Formula & Space group & System & expt. & Method & Remark & Result \\
\hline
Zr3Pd5 & P4/mmm & - & - & r2SCAN-L & - & theoretical E$_g$ 0.00 eV \\
intermetallic LaAuInGa$_2$ & - & thin (100)-oriented layer, about 9 Å thick ({100} on the underlying tetragonal axes), with Al for the outermost Ga & - & MS-B86bl & - & work function 3.94 eV \\
potassium sodium antimonide KNa$_2$Sb & Fm$\bar{3}$m & - & band gap = 1.0 eV (cubic, p-type photocathode) & HISS & - & theoretical E$_g$ 1.83 eV \\
vanadium aluminum selenide V$_4$AlSe$_8$ & F$\bar{4}$3m & (0 0 1) facet, 15.1 Å film & - & HSE & doubtful: the cells may be in different spin or electronic states, so their differences needn't come from the stated change & theoretical E$_g$ 1.22 eV \\
magnesium hafnium antimonide MgHfSb & P4/nmm & (0 0 1) facet, 7.3 Å film & - & GGA-PBEsol & - & work function 3.80 eV \\
Zr3Ti3Ge2P & P-62m & neutral B interstitial, 27-atom cell, from the pure elements & - & GGA-PBEsol & - & formation energy E$_f$ 1.10 eV \\
barium strontium gallium silicide BaSr$_2$Ga$_2$Si$_2$ & Immm & (1 0 0) facet, 10.4 Å film & - & r2SCAN+SOC & - & electronic DOS in a window of about ±0.2 eV centered on the Fermi energy 0.740 states/eV per atom \\
CaRhFeAs2 & F222 & - & - & optB86b-vdW & - & electronic DOS in a window of about ±0.4 eV centered on the Fermi energy 0.636 states/eV per atom \\
Ti$_5$Nb$_3$C$_2$N$_6$ & Pm & - & - & AM05 & - & electronic DOS in a window of about ±0.4 eV centered on the Fermi energy 0.398 states/eV per atom \\
ramsdellite titanium dioxide & - & H$_{O}$ defect (site 2 of 2), 1 in 16 & undoped TiO2 (phase not stated): band gap = 3.01 eV & M06-2X & doubtful & theoretical largest eigenvalue gap in the neighborhood of the Fermi level 3.649 eV; theoretical energy gap between occupied and unoccupied states 3.649 eV \\
ordered MgSe$_{0.5}$Te$_{0.5}$ & R3m & neutral V$_{Te}$ defect, 52-atom cell, from the pure elements & - & WC & doubtful: it includes the strain energy of another functional's geometry & formation energy E$_f$ 2.87 eV \\
Cd$_3$ZnS$_3$Te & P3m1 & neutral Zn$_{Te}$ defect, 32-atom cell, from the pure elements & - & GGA-PBEsol & - & formation energy E$_f$ 2.07 eV \\